MgCu2I4 (I-42m) by LDA → harmonic average of the effective mass of holes over crystal directions 0.591 m₀
MgCd2Zn4Te7 (R3m), pressurized to 2 GPa by r²SCAN → harmonic average of the effective mass of holes over crystal directions 0.326 m₀
GaSc3N4 (C2/m) by r²SCAN → harmonic average of the effective mass of holes over crystal directions 0.486 m₀
BeCd5Te6 (P3m1) by GGA-PBEsol → harmonic average of the effective mass of holes over crystal directions 0.211 m₀
LiHTe (Pmc21), +1.5% biaxial strain in the (100) plane by rev-vdW-DF2 → harmonic average of the effective mass of holes over crystal directions 0.504 m₀, total energy per atom referenced to zero strain 0.840 meV atom⁻¹, mean in-plane normal stress in the tension-positive convention 0.415 GPa
InAsS4 (I-4) by SCAN+rVV10 → harmonic average of the effective mass of holes over crystal directions 0.901 m₀
TlAuSe (Cmcm), on the lattice of KAuSe by BEEF-vdW (remark: doubtful) → harmonic average of the effective mass of holes over crystal directions 0.610 m₀
Cd2LuSbO6 (C2/m) by GGA-PBEsol (remark: doubtful) → harmonic average of the effective mass of holes over crystal directions 2.198 m₀